Calculated properties

We ran PBEsol on a (001) film of PbTe (about 10 Å thick, with Sn for the outermost Pb) and found that its theoretical band gap is 0.33 eV.
When tellurium incorporated on the chlorine sublattice in novgorodovaite (CaCH2O3Cl) (on 1 of 4 sublattice sites) is calculated with PBE, the net spin moment of the cell is 1 μB and the largest spin moment on one atom is 0.429 μB.
When D022 CrNi3 is calculated with PBEsol (remark: not the ground state), the density of states within about 0.2 eV of the Fermi level is 0.948 states/eV per atom, the mean Fermi velocity is 2.479 10⁵ m/s, the spin polarisation near the Fermi level is 35.21 % and the largest spin moment on one atom is 1.130 μB.
When TiTe2 (Fd-3m) is calculated with PBEsol, the density of states within about 0.4 eV of the Fermi level is 0.514 states/eV per atom.
When the (1 1 0) tungsten digermanide surface (I4/mmm, no. 139) (film thickness 9.4 Å) is calculated with PBEsol, the mean distance to the nearest neighbour is 2.580 Å, the distance between the film's outermost nuclei is 7.264 Å and the shortest distance between two atoms is 2.546 Å.
When sodium lithium tantalum oxide (NaLiTa2O4) (P-3m1, no. 164) (biaxially strained by -0.8% in the (0001) plane) is calculated with PBE, the lattice constant a is 2.918 Å and the lattice constant c is 11.20 Å.
We ran PBE on the (1 1 0) B1 lithium chloride surface (film thickness 3.6 Å) and found that its ionization potential is 7.08 eV.
We ran LDA on a 2D sheet of MnBi2S2Te2 (R3m, no. 160) (1-layer slab) (remark: doubtful) and found that its electron affinity is 4.55 eV.